* amorphous InGaZnO4 of low density (4.75 g/cm³), O atom (bonded to 3 In at 2.09 to 2.11 Å), defect-free, quenched sample 2: HSE06 on r2SCAN geometries (remark: such values missed their lab check; a learned potential made the glass) ¹⁷O quadrupolar coupling constant C_Q 4.47 MHz
* OH-terminated amorphous SiO2 (4.1 OH nm⁻²), AlCl3 adsorbed on a full inhibitor layer of (dimethylamino)trimethylsilane (bound by SiMe3(NMe2) + H* → SiC3H9* + C2H7N; 2.8 per nm²), less one molecule per cell,, 1.45 nm² supercell, gas pressure 10 Pa: transition-state theory on ωB97M-V//r2SCAN+rVV10 (remark: not checked against measurements; one patch of a glass that a learned potential made; the slab has a lower form; with estimated vibrations) log10 θeq of the intact molecule at 250 °C, neglecting reactions -0.1